Computed values

TcMn3Si4 (space group R3) by r²SCAN -> ρ 6.20 g/cc, E_compound − E_competing phases 44 meV atom⁻¹, cohesive energy (E_coh) 4.71 eV/atom, density of states at the Fermi energy 0.37 per eV per atom